Calculations on CaMg2Sn2 (space group I4/mmm) with r²SCAN (remark: metallic, and in good metals electrons carry most of the heat) yield a Pugh's ratio B/G of 4.71, a longitudinal acoustic velocity of 3.74 km s⁻¹, a shear wave velocity of 1.52 km s⁻¹, an average elastic wave velocity v$_m$ of 1.72 km s⁻¹, a Θ$_D$ of 171 K and a minimum lattice thermal conductivity of 0.42 W/m·K.

Calculations on Ag$_2$BaBiSb (space group P4/nmm, no. 129) with r2SCAN+rVV10 (remark: metallic, and in good metals electrons carry most of the heat) yield a Pugh's ratio B/G of 2.55, a longitudinal acoustic velocity of 3.23 km s⁻¹, a shear wave velocity of 1.64 km s⁻¹, an average elastic wave velocity v$_m$ of 1.84 km s⁻¹, a Θ$_D$ of 181 K and a minimum lattice thermal conductivity of 0.39 W/m·K.

Calculations on STe$_3$Y$_4$ (space group R$\bar{3}$m, no. 166) with r2SCAN+rVV10 (remark: metallic, and in good metals electrons carry most of the heat) yield a Pugh's ratio B/G of 2.13, a longitudinal acoustic velocity of 4.47 km s⁻¹, a shear wave velocity of 2.40 km s⁻¹, an average elastic wave velocity v$_m$ of 2.68 km s⁻¹, a Θ$_D$ of 266 K and a minimum lattice thermal conductivity of 0.57 W/m·K.

Calculations on SrCuTaS4 (space group P21/m) with r2SCAN+rVV10 yield a Pugh's ratio B/G of 2.37, a longitudinal acoustic velocity of 2.87 km s⁻¹, a shear wave velocity of 1.49 km s⁻¹, an average elastic wave velocity v$_m$ of 1.67 km s⁻¹, a Θ$_D$ of 172 K and a minimum lattice thermal conductivity of 0.39 W/m·K.

With r²SCAN, we obtain for Ag$_2$RhZn$_5$ (space group I4/mmm, no. 139) (remark: metallic, and in good metals electrons carry most of the heat) a Pugh's ratio B/G of 2.73, a longitudinal acoustic velocity of 4.49 km s⁻¹, a shear wave velocity of 2.23 km s⁻¹, an average elastic wave velocity v$_m$ of 2.50 km s⁻¹, a Θ$_D$ of 305 K and a minimum lattice thermal conductivity of 0.84 W/m·K.

With r²SCAN, we obtain for Sc2CoGeSi (space group C2/m) (remark: metallic, and in good metals electrons carry most of the heat) a Pugh's ratio B/G of 1.49, a longitudinal acoustic velocity of 6.59 km s⁻¹, a shear wave velocity of 3.92 km s⁻¹, an average elastic wave velocity v$_m$ of 4.34 km s⁻¹, a Θ$_D$ of 508 K and a minimum lattice thermal conductivity of 1.2 W/m·K.

With r²SCAN, we obtain for Cs2PtF6 (space group Fm-3m) a Pugh's ratio B/G of 2.36, a longitudinal acoustic velocity of 2.28 km s⁻¹, a shear wave velocity of 1.19 km s⁻¹, an average elastic wave velocity v$_m$ of 1.33 km s⁻¹, a Θ$_D$ of 145 K and a minimum lattice thermal conductivity of 0.35 W/m·K.

Calculations on GaRh$_9$W$_2$ (space group P4/mmm, no. 123) with r²SCAN (remark: metallic, and in good metals electrons carry most of the heat) yield a Pugh's ratio B/G of 1.86, a longitudinal acoustic velocity of 5.94 km s⁻¹, a shear wave velocity of 3.32 km s⁻¹, an average elastic wave velocity v$_m$ of 3.70 km s⁻¹, a Θ$_D$ of 457 K and a minimum lattice thermal conductivity of 1.2 W/m·K.

With r²SCAN, we obtain for Mo$_4$V$_3$W$_4$ (space group C2/m, no. 12) (remark: metallic, and in good metals electrons carry most of the heat) a Pugh's ratio B/G of 2.31, a longitudinal acoustic velocity of 5.79 km s⁻¹, a shear wave velocity of 3.04 km s⁻¹, an average elastic wave velocity v$_m$ of 3.40 km s⁻¹, a Θ$_D$ of 409 K and a minimum lattice thermal conductivity of 1.1 W/m·K.

With r²SCAN, we obtain for B$_4$Li$_6$O$_9$ (space group P2$_1$/c, no. 14) a Pugh's ratio B/G of 2.19, a longitudinal acoustic velocity of 6.63 km s⁻¹, a shear wave velocity of 3.53 km s⁻¹, an average elastic wave velocity v$_m$ of 3.95 km s⁻¹, a Θ$_D$ of 560 K and a minimum lattice thermal conductivity of 1.7 W/m·K.

With r2SCAN+rVV10, we obtain for CuGaLa$_2$Se$_5$ (space group Cmc2$_1$, no. 36) a Pugh's ratio B/G of 1.82, a longitudinal acoustic velocity of 3.99 km s⁻¹, a shear wave velocity of 2.25 km s⁻¹, an average elastic wave velocity v$_m$ of 2.50 km s⁻¹, a Θ$_D$ of 257 K and a minimum lattice thermal conductivity of 0.56 W/m·K.

Calculations on CaF$_4$Mn (space group I4/mcm, no. 140) with r2SCAN+U yield a Pugh's ratio B/G of 2.37, a longitudinal acoustic velocity of 5.42 km s⁻¹, a shear wave velocity of 2.82 km s⁻¹, an average elastic wave velocity v$_m$ of 3.16 km s⁻¹, a Θ$_D$ of 403 K and a minimum lattice thermal conductivity of 1.1 W/m·K.